When *CH₃CNHCH₂ → *CH₃CNCH₂ + *H on the Ni/Si-terminated NiSi(111) facet is calculated with harmonic transition-state theory on rev-vdW-DF2 (remark: this method missed its lab check on barriers), the decadic logarithm of the forward rate coefficient in s⁻¹ at 200 °C is 3.0, the decadic logarithm of the forward rate coefficient in s⁻¹ at 300 °C is 4.6, the decadic logarithm of the forward rate coefficient in s⁻¹ at 400 °C is 5.7 and the log10(k_rev/s⁻¹) at 300 °C, per site at unit coverages is 0.8.